Computed values

## LiCdBiF₆ (space group P3, #143)
optB88-vdW results
average volume per atom: 12.4 Å³/atom

## Fe₃GaN (space group Pm3̄m, #221)
PBEsol results
bulk modulus K: 278 GPa

## Y₂O₂Se (space group P3̄m1, #164), uniaxial strain ∥ [112̄0]: -2%
PBEsol results
lowest zone-center optical phonon frequency (negative if imaginary): 138.3 1/cm
directionally averaged lattice thermal conductivity κ_L at 300 K: 15.56 W/mK
lattice thermal conductivity κ_⊥ (normal to c) at 300 K: 16.29 W/mK
c-axis lattice thermal conductivity at 300 K: 14.12 W/mK
isotropic average of the lattice thermal conductivity tensor at 300 K in the absence of isotopic disorder: 16.24 W/mK

## Mg₂Pd₃Sn (space group P3̄m1, #164)
OFR2 results
E_f: -0.66 eV atom⁻¹

## SiTe₂ (space group I4̄2d, #122)
SCAN+rVV10 results
calculated bandgap energy: 1.21 eV

## ordered InP₀.₅Sb₀.₅ (space group R3m, #160)
PBEsol results
elastic stiffness c44: 21.14 GPa
ν_VRH: 0.303
theoretical Vickers hardness (H_v, empirical model): 3.521 GPa
longitudinal acoustic velocity (polycrystalline average): 3.939 km/s
transverse acoustic velocity v_T in polycrystalline form: 2.093 km/s
θ_D^el: 224.5 K

## BeCu2 (space group I4/mmm)
HSE06 results
bulk modulus K: 138 GPa

## ZrNbP (space group I4/mmm, #139)
TM results
E_f: -1.12 eV atom⁻¹

## irarsite (IrAsS) (space group P2₁3, #198)
r²SCAN results
low-frequency dielectric constant: 16.9

## LuCoIrGe₂ (space group I4̄m2, #119), +0.75% (001) biaxial strain
r2SCAN+SOC results
average volume per atom: 16.3 Å³/atom

## TaRuAs (space group F-43m)
PBEsol results
m_h* (harmonic average over directions): 0.624 m_e
isotropic shear modulus μ (Hill approximation): 71.17 GPa
VRH Young's modulus: 191.7 GPa
elastic stiffness c11: 282.4 GPa
elastic stiffness c12: 171.0 GPa

## Ag₂GeTe₂S (space group Cmc2₁, #36)
GAM results
average volume per atom: 31.1 Å³/atom

## Sr₃Ti₂SnO₉ (space group P3̄m1, #164), uniaxially strained by -3.6% along [112̄0], zero transverse strain
PBEsol results
remark: without LO-TO splitting
highest optical phonon frequency at Γ: 874 1/cm

## K₃RbZnAs₂ (space group R3m, #160)
PBEsol results
lowest zone-center optical phonon frequency (negative if imaginary): 36.33 1/cm

## Cd₃Sc₃As₃SeS₂ (space group Cm, #8)
r²SCAN results
average volume per atom: 27.4 Å³/atom

## Ni2CuSn (space group P4/mmm)
r²SCAN results
average DOS within approximately ±0.4 eV of the Fermi level: 0.492 states/eV per atom

## RbIn₄ (space group I4/mmm, #139)
PBEsol results
average DOS within approximately ±0.2 eV of the Fermi level: 0.329 states/eV per atom
free-carrier plasma energy averaged over all directions: 4.610 eV
free-carrier plasma energy in the ab plane: 5.256 eV
ω_p ∥ c: 2.915 eV
orientationally averaged ρλ figure of merit: 22.14 10⁻¹⁶ Ω m²
basal-plane resistivity scaling figure of merit (ρ_0λ): 17.30 10⁻¹⁶ Ω m²

## Ta₃Tl (space group P4/mmm, #123)
PBEsol results
average volume per atom: 18.6 Å³/atom

## TaPtAl (space group I4mm)
r²SCAN results
resistivity ρ at 300 K: 17.1 μΩ·cm

## Mg₃Ni₂Pd₄Sb₃ (space group Imm2, #44)
r²SCAN results
average DOS within approximately ±0.4 eV of the Fermi level: 0.370 states/eV per atom
highest Γ-point phonon frequency of the simulation cell: 262.8 1/cm
mixing energy relative to MgPd₂Sb and MgNi₂Sb in the Fm3̄m structure: 25.15 meV/atom

## Ti₃Ru (space group Fm3̄m, #225)
r²SCAN results
average DOS within approximately ±0.2 eV of the Fermi level: 0.689 states/eV per atom
Fermi-surface average of v_F: 4.242 10⁵ m/s
degree of spin polarisation around E_F: 0.66 %
largest on-site spin moment: 1.369 μ_B
free-carrier plasma energy averaged over all directions: 5.103 eV
orientationally averaged ρλ figure of merit: 10.22 10⁻¹⁶ Ω m²

## AuSnSb (space group P3m1), at 3 GPa
HSE06 results
average volume per atom: 23.8 Å³/atom

## CrCdInF₆ (space group P312, #149)
PBEsol+SOC results
net magnetization: 0.33 μ_B/atom

## CaZnSe₂ (space group R3̄m, #166)
LDA results
CBM effective mass: 0.32 m_e